Al$_{4}$MgSr (space group F-43m, No. 216) by MACE-MPA-0 (machine-learned potential) (remark: without LO-TO splitting) => highest Γ-point phonon frequency 278 1/cm
C3H6N6O5 (space group P21/c), at 3 GPa by rVV10 (remark: without LO-TO splitting) => highest Γ-point phonon frequency 3470 1/cm
Al$_{2}$Hf$_{6}$C (space group Fm-3m, No. 225) by SevenNet-0 (machine-learned potential) (remark: without LO-TO splitting) => highest Γ-point phonon frequency 440 1/cm
Nb$_{6}$Ta (space group I4/mmm, No. 139) by SevenNet-l3i5 (machine-learned potential) (remark: without LO-TO splitting) => highest Γ-point phonon frequency 182 1/cm
CoNiAl2 (space group P4/mmm) by MACE-MPA-0 (machine-learned potential) (remark: without LO-TO splitting) => highest Γ-point phonon frequency 368 1/cm
Pd$_{6}$VNb (space group P-6m2, No. 187) by r2SCAN (remark: without LO-TO splitting) => highest Γ-point phonon frequency 230 1/cm
KCdPS4 (space group I-4) by SevenNet-0 (machine-learned potential) (remark: without LO-TO splitting) => highest Γ-point phonon frequency 472 1/cm
IrHfSi (space group Pnma, No. 62) by vdW-DF2 (remark: without LO-TO splitting) => highest Γ-point phonon frequency 361 1/cm
CuPtF$_{4}$ (space group Immm, No. 71) by SevenNet-0 (machine-learned potential) (remark: without LO-TO splitting) => highest Γ-point phonon frequency 552 1/cm
Ti3V2Mn3 (space group Immm) by MACE-MPA-0 (machine-learned potential) (remark: without LO-TO splitting) => highest Γ-point phonon frequency 277 1/cm
Ag$_{3}$Au$_{2}$Pd$_{4}$ (space group C2/m, No. 12) by PBEsol (remark: without LO-TO splitting) => highest Γ-point phonon frequency 193 1/cm
AlCo$_{3}$Sc$_{2}$ (space group P6$_{3}$/mmc, No. 194) by PET-OMat-S (machine-learned potential) (remark: without LO-TO splitting) => highest Γ-point phonon frequency 366 1/cm
C$_{9}$H$_{5}$N (space group P-1, No. 2), at a pressure of 1 GPa by rVV10 (remark: without LO-TO splitting) => highest Γ-point phonon frequency 3138 1/cm
Hg3SnS4 (space group Pm-3m) by PET-MAD-S 1.6 (machine-learned potential) (remark: without LO-TO splitting) => highest Γ-point phonon frequency 239 1/cm
UNi5 (space group F-43m), +4.5% biaxial strain in the (111) plane, other dimensions held by PBEsol (remark: without LO-TO splitting) => highest Γ-point phonon frequency 353 1/cm
RbKPb2Sb2 (space group P3m1) by PET-MAD-S 1.6 (machine-learned potential) (remark: without LO-TO splitting) => highest Γ-point phonon frequency 144 1/cm
Co$_{2}$PtAl$_{5}$ (space group I4/mmm, No. 139) by PBEsol (remark: without LO-TO splitting) => highest Γ-point phonon frequency 373 1/cm
Pb$_{2}$SrTe$_{3}$ (space group P-3m1, No. 164) by LDA (remark: without LO-TO splitting) => highest Γ-point phonon frequency 142 1/cm
Eu$_{2}$H$_{3}$F (space group P-3m1, No. 164) by SevenNet-l3i5 (machine-learned potential) (remark: without LO-TO splitting) => highest Γ-point phonon frequency 1237 1/cm
AgRb$_{2}$Br$_{7}$ (space group I4/mmm, No. 139) by PET-MAD-S 1.6 (machine-learned potential) (remark: without LO-TO splitting) => highest Γ-point phonon frequency 261 1/cm
Pb$_{2}$NbTaY$_{2}$ (space group P-4m2, No. 115) by HSE03 (remark: without LO-TO splitting) => highest Γ-point phonon frequency 202 1/cm
W$_{8}$Ta (space group I4/mmm, No. 139) by MACE-MPA-0 (machine-learned potential) (remark: without LO-TO splitting) => highest Γ-point phonon frequency 197 1/cm
Al7NP6 (space group R3m) by MACE-MPA-0 (machine-learned potential) (remark: without LO-TO splitting) => highest Γ-point phonon frequency 672 1/cm
Ir$_{3}$UB$_{2}$ (space group P6/mmm, No. 191), +0.5% [0001] uniaxial strain by r2SCAN (remark: doubtful; without LO-TO splitting) => highest Γ-point phonon frequency 618 1/cm